DFT results

At the DFT-LDA level, Cs<sub>2</sub>TlCl<sub>5</sub> in I4mm (+1.5% [110] uniaxial strain) shows a hole eff. mass (directional harmonic avg.) of 1.545 mₑ, a ΔE vs. the undeformed cell of 0.351 meV/atom and an applied uniaxial stress (σ > 0 for tension) of 0.234 GPa.
According to r²SCAN+rVV10, C<sub>12</sub>H<sub>36</sub>Br<sub>2</sub>P<sub>4</sub>Tc in I-42m (at p = 2 GPa) has a theoretical electronic band gap of 0.00 eV.
At the HSE level, ZnMg<sub>3</sub>S<sub>4</sub> in P-43m shows a theoretical lowest direct band-gap energy E<sub>dir</sub> of 4.306 eV.
At the r²SCAN level, Sn<sub>3</sub>GeSe<sub>4</sub> in R3m (-0.5% [0001] uniaxial strain) shows a volume of 27.1 Å^3/atom.